DFT results

rSCAN run on NbCo2Al (P4/mmm), Al_Co× center, supercell size: 32 atoms, reference: pure elements (remark: doubtful: it includes the strain energy of another functional's geometry) finished: defect formation energy = -0.01 eV
HSE06 run on MoS2, neutral Mo vacancy in a sheet, 36-atom cell finished: ionization potential (IP) = 6.15 eV
PBE+D3(BJ) run on Ga3PAsSb (P3m1), Sn_Sb center, substituted fraction x = 1/4 (remark: doubtful: it includes the strain energy of another functional's geometry) finished: substitution energy = 0.48 eV
PBEsol run on In2GaAlSb4 (P3m1), (11-20) surface, 8.9 Å film finished: mean nearest-neighbor separation = 2.699 Å, z_max − z_min of the slab's atomic positions = 7.562 Å, closest atom–atom distance = 2.615 Å
PBE run on Mg2SnS3 (Immm), (010) surface, 8.2 Å film (remark: doubtful: it includes the strain energy of another functional's geometry) finished: surface energy = 0.27 J m⁻²
PBE+D3(BJ) run on TaSnS4 (P2/m), sheet, 1 layer finished: mean nearest-neighbor separation = 2.493 Å, distance between the outermost atomic planes = 2.899 Å, unit-cell parameter a = 3.515 Å, lattice parameter b = 6.453 Å
PET-OMat-S (machine-learned potential) run on Na4Zn3HgAs4 (I-42m) finished: isotropic shear modulus μ (Hill approximation) = 16.46 GPa, polycrystalline Young's modulus (Hill) = 42.81 GPa, frequency of the highest optical mode at Γ in the computed cell = 193.3 cm-1, formation energy referenced to the P4/nmm phases of NaZnAs and NaHgAs = 11.51 meV/atom, Voigt-Reuss-Hill Poisson ratio ν_VRH = 0.301, longitudinal sound velocity v_l (polycrystalline) = 3.408 km s⁻¹
PBEsol run on InAlSe3 (R3c), (11-20) surface, 13.3 Å film finished: mean nearest-neighbor separation = 2.500 Å, z_max − z_min of the slab's atomic positions = 12.97 Å, closest atom–atom distance = 2.363 Å
PBE run on MgZnGe2O6 (Cm) finished: V/N = 11.6 Å³ per atom
PBE+D3(BJ) run on HfPtS2Se2 (Pm), sheet, 1 layer (remark: doubtful) finished: E_vac − E_CBM = 4.72 eV
PBEsol run on MgCd3S2Te2 (R3m) (remark: without LO-TO splitting) finished: highest-frequency Γ mode without LO–TO splitting = 361 cm-1
PET-OMat-S+D3(BJ) (machine-learned potential) run on rhombohedral LaGaO3 (R-3c), Si_Ga center, substituted fraction x = 1/6 finished: substitution energy = -1.47 eV